First-principles data

compound & space group & case & functional & remark & result \\
\hline
MoTiS4 & #164 & +1.5% (0001) biaxial strain & GFN1-xTB (tight binding) & doubtful: it relaxed to a cell whose proportions differ from the given one's by over 8% & volume 18 Å³/atom \\
HfNbO4 & #141 & -0.75% (100) biaxial strain & PET-OMAD-S (machine-learned potential) & - & energy relative to the unstrained cell 2.163 meV/atom; mean in-plane stress, positive in tension -4.488 GPa \\